Simulation summary

- aqueous cleavage of the Si-O bond of SiH-O at a corner of the cage Si4O6, whose other corners bear H (a cluster model of hydrogen silsesquioxane) by HF with H3O⁺, reactants plus 3 explicit H2O, preformed etchant complex conc. 1 M, associative mechanism: PBE0-D3(BJ)/SMD//B3LYP-D4 (remark: this method missed its lab check) largest free energy barrier at 25 °C measured from the reactants or any preceding minimum 45.4 kJ mol⁻¹, log10 of the per-bond transition state theory rate in s⁻¹ at 25 °C with 1 M preformed etchant complex 4.8
- hydrolysis of In(OH)2(H2O)–PH2 (a cluster mimicking InP) at the In–P bond promoted by NH3(aq), hydrolysis in 1 M etchant with 3 extra explicit solvent waters: r²SCAN-D4/SMD//B3LYP-D4 (remark: this method missed its lab check; the metal has fewer neighbors than in many solids, so may react far more easily than its film; the metal may hold too few waters; ωB97M-V's barriers on metals are below measured ones) maximum Gibbs energy rise from the reactants or any on- or off-path minimum to a later transition state at 25 °C 88.3 kJ mol⁻¹, base-10 logarithm of the per-bond Eyring rate in s⁻¹ at 25 °C and an etchant concentration of 1 mol L⁻¹ -2.7
- the aqueous cleavage of the Ti-O bond of Ti(OH)2F-OTi(OH)3 (a cluster model of TiO2) by HF2⁻, 3 further explicit waters, etchant at 1 mol/L, an alternative to the lowest path found, a path on which the metal first binds the new group: ωB97M-V/C-PCM//B3LYP-D4 (remark: this method missed its lab check; the metal has fewer neighbors than in many solids, so may react far more easily than its film; the metal may hold too few waters; ωB97M-V's barriers on metals are below measured ones; forms with a further bridge, which can be much lower, were left out) largest free energy barrier at 25 °C measured from the reactants or any preceding minimum 74.4 kJ mol⁻¹
- the aqueous cleavage of the Si-O bond of Si(OSiH3)(OH)2-OSiH3 (a cluster model of SiO2) by two HF, 3 further explicit waters, etchant at 1 mol/L, its parts already together, associative path: LC-ωPBE-D3(BJ)/SMD//B3LYP-D4 (remark: this method missed its lab check) largest free energy barrier at 25 °C measured from the reactants or any preceding minimum 66.6 kJ mol⁻¹, log10 of the per-bond transition state theory rate in s⁻¹ at 25 °C with 1 M preformed etchant complex 1.1
- aqueous oxidation of the Si-Si bond of SiH2(OH)-SiH2BH3⁻ (a cluster model of boron-doped silicon) by H2O2, stepwise oxidation mechanism, 3 additional explicit waters, etchant concentration 1 mol/L: PBE0-D3(BJ)/SMD//B3LYP-D4 (remark: this method missed its lab check) largest free energy barrier at 25 °C measured from the reactants or any preceding minimum 110.0 kJ mol⁻¹, base-10 logarithm of the per-bond Eyring rate in s⁻¹ at 25 °C and an etchant concentration of 1 mol L⁻¹ -6.5
- aqueous cleavage of the Si-O bond of Si(CH=CH2)(OH)2-OSiH3 (a cluster model of a low-k film or a silane's monolayer) by HF with H3O⁺, microsolvated by 3 additional H2O, c(preassociated etchant) = 1 mol/L, competing associative path, not the lowest path found: r²SCAN-D4/SMD//B3LYP-D4 (remark: this method missed its lab check) largest free energy barrier at 25 °C measured from the reactants or any preceding minimum 62.3 kJ mol⁻¹
- oxidative attack by H2O2 on the Ge–H bond of GeH3-H in water, extra explicit H2O: 3, etchant: 1 mol/L, mechanism: one-step oxidation: PBE0-D3(BJ)/SMD//B3LYP-D4 (remark: this method missed its lab check; B3LYP-D4 and ωB97M-V disagree, so the saddle may be misplaced; ωB97M-V's barriers for Ge and SiGe are far above those from measured etch rates) largest free energy barrier at 25 °C measured from the reactants or any preceding minimum 132.0 kJ mol⁻¹, base-10 logarithm of the per-bond Eyring rate in s⁻¹ at 25 °C and an etchant concentration of 1 mol L⁻¹ -10.3
- OH⁻ attack on Ge(OH)3-F in water leading to Ge–F cleavage, plus 3 explicit H2O, etchant conc. 1 M, proceeding associatively on a path other than the lowest found: ωB97M-V/C-PCM//B3LYP-D4 (remark: this method missed its lab check) largest free energy barrier at 25 °C measured from the reactants or any preceding minimum 30.3 kJ mol⁻¹
- the aqueous cleavage of the Si-O bond of SiF3-OPO(OH)2 (a cluster model of phosphosilicate glass) by water, 3 further explicit waters, in pure water, associative path: PBE0-D3(BJ)/SMD//B3LYP-D4 (remark: this method missed its lab check) largest free energy barrier at 25 °C measured from the reactants or any preceding minimum 20.8 kJ mol⁻¹, log10 of the pseudo-first-order Eyring rate constant per bond in s⁻¹ at 25 °C in pure water 9.1
- splitting of the Si–H bond of the silicon-mimicking cluster Si(SiH3)3-H by a water molecule with H3PO4 assisting in aqueous media, with 3 extra water molecules treated explicitly, 1 mol L⁻¹ etchant, direct pathway involving no adduct: PBE0-D3(BJ)/SMD//B3LYP-D4 (remark: this method missed its lab check) largest free energy barrier at 25 °C measured from the reactants or any preceding minimum 140.5 kJ mol⁻¹, base-10 logarithm of the per-bond Eyring rate in s⁻¹ at 25 °C and an etchant concentration of 1 mol L⁻¹ -11.8
- Si-Ge bond oxidation in SiGe (modeled as a SiH2(OH)-Ge(SiH3)3 cluster) by peracetic acid (PAA) in aqueous solution, stepwise oxidation mechanism, 3 additional explicit waters, etchant concentration 1 mol/L: r²SCAN-D4/SMD//B3LYP-D4 (remark: this method missed its lab check; ωB97M-V's barriers for Ge and SiGe are far above those from measured etch rates) largest free energy barrier at 25 °C measured from the reactants or any preceding minimum 57.1 kJ mol⁻¹, base-10 logarithm of the per-bond Eyring rate in s⁻¹ at 25 °C and an etchant concentration of 1 mol L⁻¹ 2.8
- breaking of the Ge-Si bond in a cluster model of SiGe, Ge(SiH3)(OH)2-SiH3, on reaction with HF2⁻ in the aqueous phase, 3 extra explicit H2O, [etchant] = 1 M, associative pathway: r²SCAN-D4/SMD//B3LYP-D4 (remark: this method missed its lab check; ωB97M-V's barriers for Ge and SiGe are far above those from measured etch rates) largest free energy barrier at 25 °C measured from the reactants or any preceding minimum 124.5 kJ mol⁻¹, base-10 logarithm of the per-bond Eyring rate in s⁻¹ at 25 °C and an etchant concentration of 1 mol L⁻¹ -9.0